{"compound": "Ga3Ti5", "space_group": "P63/mcm, hexagonal", "method": "r²SCAN", "saturation magnetisation μ_0M_s [T]": 0.16, "Fermi-level spin polarization [%]": -44}
{"compound": "Na2CuCO7S", "space_group": "P21/m, monoclinic", "method": "r²SCAN", "saturation magnetisation μ_0M_s [T]": 0.076}
{"compound": "UCs3Cl7", "space_group": "Cm, monoclinic", "method": "r2SCAN+U", "saturation magnetisation μ_0M_s [T]": 0.055}
{"compound": "Cr2TaO6", "space_group": "P-31m", "method": "r2SCAN+U", "saturation magnetisation μ_0M_s [T]": 0.64, "Fermi-level spin polarization [%]": 100}
{"compound": "Ca5Ba", "space_group": "P-62m, hexagonal", "method": "r²SCAN", "saturation magnetisation μ_0M_s [T]": 0.005, "Fermi-level spin polarization [%]": -28}
{"compound": "α-MnAs", "space_group": "P63/mmc, hexagonal", "method": "r²SCAN", "saturation magnetisation μ_0M_s [T]": 1.23, "Fermi-level spin polarization [%]": 8, "measured": "saturation magnetisation 1.09 T (low temperature, T to 0 K)"}
{"compound": "Os3MnZr2", "space_group": "R-3m, rhombohedral", "method": "r²SCAN", "saturation magnetisation μ_0M_s [T]": 0.27, "Fermi-level spin polarization [%]": 5}
{"compound": "AgRb2CsF5", "space_group": "Immm, orthorhombic", "method": "r²SCAN", "saturation magnetisation μ_0M_s [T]": 0.063, "Fermi-level spin polarization [%]": -100}
{"compound": "Rb2KNiF6", "space_group": "I4/mmm", "method": "r2SCAN+U", "saturation magnetisation μ_0M_s [T]": 0.070}
{"compound": "Pt9RhY2", "space_group": "P4/mmm, tetragonal", "method": "r²SCAN", "saturation magnetisation μ_0M_s [T]": 0.14, "Fermi-level spin polarization [%]": -8}
{"compound": "Nb2TiSe2S4", "space_group": "R3m, rhombohedral", "method": "r2SCAN+rVV10", "saturation magnetisation μ_0M_s [T]": 0.098, "Fermi-level spin polarization [%]": -75}
{"compound": "WPO5", "space_group": "P212121, orthorhombic", "method": "r2SCAN+U", "saturation magnetisation μ_0M_s [T]": 0.11}
{"compound": "RuCs3Cl6", "space_group": "C2/m, monoclinic", "method": "r2SCAN+rVV10", "saturation magnetisation μ_0M_s [T]": 0.035}
{"compound": "CrBaRbF6", "space_group": "Imma, orthorhombic", "method": "r2SCAN+U", "saturation magnetisation μ_0M_s [T]": 0.22}
{"compound": "SnCuF6", "space_group": "C2/c, monoclinic", "method": "r²SCAN", "saturation magnetisation μ_0M_s [T]": 0.11}
{"compound": "Ca2NiTa2O8", "space_group": "C2/c", "method": "r2SCAN+U", "saturation magnetisation μ_0M_s [T]": 0.15}
{"compound": "Ce3LaO4Se3", "space_group": "Amm2, orthorhombic", "method": "r²SCAN", "saturation magnetisation μ_0M_s [T]": 0.050, "Fermi-level spin polarization [%]": 58}
{"compound": "ReCaO4", "space_group": "Pbcn, orthorhombic", "method": "r²SCAN", "saturation magnetisation μ_0M_s [T]": 0.14}
{"compound": "Fe8WZr3", "space_group": "R3m, rhombohedral", "method": "r²SCAN", "saturation magnetisation μ_0M_s [T]": 1.12, "Fermi-level spin polarization [%]": 10}
{"compound": "HfNiRu2B", "space_group": "P4/mmm", "method": "r²SCAN", "saturation magnetisation μ_0M_s [T]": 0.17, "Fermi-level spin polarization [%]": -68}
{"compound": "Ca2Sr2Ba", "space_group": "P4/mbm, tetragonal", "method": "r²SCAN", "saturation magnetisation μ_0M_s [T]": 0.030, "Fermi-level spin polarization [%]": -6}
{"compound": "U2Cs3O7", "space_group": "Cmcm, orthorhombic", "method": "r2SCAN+U", "saturation magnetisation μ_0M_s [T]": 0.050}
{"compound": "NiMnSe2", "space_group": "P-3m1", "method": "r²SCAN", "saturation magnetisation μ_0M_s [T]": 0.49}
{"compound": "Hf2Fe3Ru", "space_group": "P63/mmc", "method": "r²SCAN", "saturation magnetisation μ_0M_s [T]": 0.80, "Fermi-level spin polarization [%]": -18}
{"compound": "RhPb2F8", "space_group": "P-1, triclinic", "method": "r²SCAN", "saturation magnetisation μ_0M_s [T]": 0.066}
{"compound": "eta-carbide-type Co3W3N", "method": "r²SCAN", "saturation magnetisation μ_0M_s [T]": 0.76, "Fermi-level spin polarization [%]": -9}
{"compound": "HgNaFr2F6", "space_group": "Fm-3m, cubic", "method": "r²SCAN", "saturation magnetisation μ_0M_s [T]": 0.062, "Fermi-level spin polarization [%]": -100}
{"compound": "Y12Ni6Sn", "space_group": "Im-3", "method": "r²SCAN", "saturation magnetisation μ_0M_s [T]": 0.044, "Fermi-level spin polarization [%]": -13}
{"compound": "Rb2Pu3RuO12", "space_group": "P2", "method": "r²SCAN", "saturation magnetisation μ_0M_s [T]": 0.37}
{"compound": "CuSc3", "space_group": "Cmcm, orthorhombic", "method": "r²SCAN", "saturation magnetisation μ_0M_s [T]": 0.17, "Fermi-level spin polarization [%]": 26}
{"compound": "MnBiTlF6", "space_group": "P-31c, trigonal", "method": "r2SCAN+U", "saturation magnetisation μ_0M_s [T]": 0.33}
{"compound": "MgVPd14", "space_group": "P4/mmm", "method": "r²SCAN", "saturation magnetisation μ_0M_s [T]": 0.023, "Fermi-level spin polarization [%]": 33}